* Hf site in siliceous merlinoite with 0 Ge atoms: PBE-D4 energy released on binding H2O 83.2 kJ mol⁻¹, density ρ 1.89 g/cm3, diameter of the largest free sphere (D_f) 2.7 Å